DFT results

eta-AuSn4 (Ccce)
functional: HSE12s
density of states within about 0.2 eV of the Fermi level: 0.393 states/eV per atom

Ti4NbC4 (I4/m)
functional: DFT-PBEsol
density of states within about 0.2 eV of the Fermi level: 0.418 states/eV per atom
shear modulus (Hill average): 161.5 GPa
Young's modulus (Hill average): 391.8 GPa
elastic constant C11: 475.5 GPa
elastic constant C12: 94.07 GPa
elastic constant C13: 105.0 GPa